Within r2SCAN, Ti2Fe3Ge2 [#160] is found to have a ρλ product along the least favorable axis of 74.3 ×10⁻¹⁶ Ω m² and a transport spin polarization P_t of -54 %.
Within r2SCAN, Ca2MgIr3 [#194] is found to have an imaginary part of the interband dielectric function at 3 eV of 13 and an imaginary part of the interband dielectric function at 5 eV of 5.9.